Q: What does PBE give for the (001) surface of Ru2GeSi [P21] (9.5 Å film) (remark: doubtful: it includes the strain energy of another functional's geometry)?
A: The surface energy is 2.1 J/m2.

Task: estimate the r²SCAN+D3(BJ) result for an atomically thin sheet of beta-indium(II) selenide (layer number N = 1).
Answer: cleavage energy 0.3 J/m2